Calculated properties

TM run on In4TeS3 (Pm, No. 6), neutral Te monovacancy (VTe), 32-atom cell, from the pure elements (remark: doubtful: it includes the strain energy of another functional's geometry) finished: formation energy = 1.62 eV
PBEsol run on cubic cesium cadmium trichloride, neutral Cd monovacancy (VCd), 40-atom cell, from the pure elements finished: formation energy = 4.56 eV